First-principles data

[r2SCAN meta-GGA] Al-terminated θ-CuAl2(101) with a flat, clean surface, as-cut d12 = 1.19 Å, second layer (Al), 1x1 surface unit cell (remark: not checked against measurements): fraction of electrons reflected into another band = 0.41
[r2SCAN meta-GGA] hcp Ru(0001) with an ordered adlayer of one O atom per primitive surface cell, (1×1) slab (remark: not checked against measurements; the layer's order was imposed; the layer has no moiré or disorder to scatter from): fraction of electrons reflected into another band = 0.07
[r2SCAN meta-GGA] clean Al-terminated RuAl(100) surface (CsCl-type structure), (1×1) slab (remark: not checked against measurements): fraction of electrons reflected into another band = 0.02
[r2SCAN meta-GGA] fcc Cu(100) with an ordered adlayer of one O atom per primitive surface cell, primitive surface cell (remark: not checked against measurements; the layer's order was imposed; the layer has no moiré or disorder to scatter from): fraction of electrons reflected into another band = 0.00
[r2SCAN meta-GGA] clean Si-terminated PtSi(001) surface (MnP-type structure), as-cut d12 = 0.66 Å, second layer (Pt), 1x1 surface unit cell (remark: not checked against measurements): fraction of electrons reflected into another band = 0.02
[r2SCAN meta-GGA] clean Si-terminated RhSi(001) surface (MnP-type structure), as-cut d12 = 0.93 Å, second layer (Rh), 1x1 surface unit cell (remark: not checked against measurements): fraction of electrons reflected into another band = 0.07
[r2SCAN meta-GGA] bcc Mo(110) with an ordered adlayer of one H atom per primitive surface cell, (1×1) slab (remark: not checked against measurements; the layer's order was imposed; the layer has no moiré or disorder to scatter from): fraction of electrons reflected into another band = 0.04
[r2SCAN meta-GGA] Al/Nb-terminated A15 Nb3Al(100) with a flat, clean surface, (1×1) slab (remark: not checked against measurements): fraction of electrons reflected into another band = 0.36
[r2SCAN meta-GGA] clean Ir-terminated IrAl(100) surface (CsCl-type structure), (1×1) slab (remark: not checked against measurements): fraction of electrons reflected into another band = 0.00
[r2SCAN meta-GGA] Al/Pd-terminated B20 PdAl(210) with a flat, clean surface, termination whose top layer sits 0.21 Å above the next (Al/Pd) layer, primitive surface unit cell (remark: not checked against measurements; leaves out conduction by topological surface states): fraction of electrons reflected into another band = 0.40
[r2SCAN meta-GGA] Al-terminated CsCl-type NiAl(100) with an ordered adlayer of one O atom per primitive surface cell, (1×1) slab (remark: not checked against measurements; the layer's order was imposed; the layer has no moiré or disorder to scatter from): fraction of electrons reflected into another band = 0.12
[r2SCAN meta-GGA] clean, flat bcc W(110) surface, (1×1) slab (remark: not checked against measurements): fraction of electrons reflected into another band = 0.04